Simulation summary

Crystal	Space group	Theory	Result
Ba₄CoTa₁₀O₃₀	No. 44	r2SCAN+U	average QTAIM atomic volume of Ba 22.7 Å³; average QTAIM atomic volume of Co 10.2 Å³; average QTAIM atomic volume of Ta 9.0 Å³; average QTAIM atomic volume of O 13.7 Å³
In₂ZrNb₂S₆	No. 155	r2SCAN+rVV10	average QTAIM atomic volume of In 28.9 Å³; average QTAIM atomic volume of Zr 13.0 Å³; average QTAIM atomic volume of Nb 13.4 Å³; average QTAIM atomic volume of S 24.3 Å³
Bi₂Sn₃S₆	No. 12	r2SCAN+rVV10	average QTAIM atomic volume of Bi 22.2 Å³; average QTAIM atomic volume of Sn 23.3 Å³; average QTAIM atomic volume of S 27.6 Å³
Ni₄Zn₃In	No. 166	r²SCAN	average QTAIM atomic volume of Ni 12.5 Å³; average QTAIM atomic volume of Zn 11.6 Å³; average QTAIM atomic volume of In 15.1 Å³
CaLa2ZrAs4	P2/m	r2SCAN+rVV10	average QTAIM atomic volume of Ca 13.5 Å³; average QTAIM atomic volume of La 22.4 Å³; average QTAIM atomic volume of Zr 15.5 Å³; average QTAIM atomic volume of As 33.3 Å³
RbBaPuBr₆	No. 163	r2SCAN+U	average QTAIM atomic volume of Rb 30.7 Å³; average QTAIM atomic volume of Ba 29.2 Å³; average QTAIM atomic volume of Pu 21.6 Å³; average QTAIM atomic volume of Br 46.0 Å³
C₂₀H₁₄N₄O₄	No. 2	r2SCAN+rVV10	average QTAIM atomic volume of C 10.0 Å³; average QTAIM atomic volume of H 6.2 Å³; average QTAIM atomic volume of O 16.9 Å³; average QTAIM atomic volume of N 11.6 Å³
CsSi₃O₆(OH)	No. 19	r²SCAN	average QTAIM atomic volume of Cs 38.3 Å³; average QTAIM atomic volume of H 1.2 Å³; average QTAIM atomic volume of Si 2.8 Å³; average QTAIM atomic volume of O 18.5 Å³
Rb3MgMn2F9	P-3m1	r2SCAN+U	average QTAIM atomic volume of Rb 22.3 Å³; average QTAIM atomic volume of Mg 4.5 Å³; average QTAIM atomic volume of Mn 9.8 Å³; average QTAIM atomic volume of F 14.2 Å³
Ba₂AgBiO₆	No. 225	r²SCAN	average QTAIM atomic volume of Ag 11.9 Å³; average QTAIM atomic volume of Ba 22.8 Å³; average QTAIM atomic volume of Bi 12.3 Å³; average QTAIM atomic volume of O 13.3 Å³
MoNi5Cu2	I4/mmm	r²SCAN	average QTAIM atomic volume of Mo 12.6 Å³; average QTAIM atomic volume of Ni 11.0 Å³; average QTAIM atomic volume of Cu 11.2 Å³
Ni₂TiIn	No. 225	r²SCAN	average QTAIM atomic volume of Ni 14.6 Å³; average QTAIM atomic volume of Ti 10.2 Å³; average QTAIM atomic volume of In 16.5 Å³